{"compound": "PtPdSi", "space_group": "Amm2", "system": "(010) surface, 3.7 Å film", "method": "DFT-r2SCAN", "work function [eV]": 4.82}
{"compound": "trigonal In2AlN3", "space_group": "No. 164", "system": "(11-20) face, 9.4 Å film", "method": "SG4", "work function [eV]": 4.42}